With DFT-r2SCAN, we obtain for the (310) surface plane of tetragonal Ti₃B₂ (space group No. 127) a surface energy per unit area of 2.75 J m⁻².